First-principles data

KMg₄Bi₃ intermetallic (P4/mmm)
functional: WC
harmonic average of the effective mass of holes over crystal directions: 0.080 mₑ

aluminum lead antimonide AlPbSb (P-3m1)
functional: DFT-LDA
density of states N(E) averaged over approximately EF ± 0.2 eV: 0.168 states/eV per atom